crystal & symmetry & theory & net magnetization [μ_B/atom] \\
\hline
Fe$_{2}$PtPd & Pmmm & GGA-PBE & 1.64 \\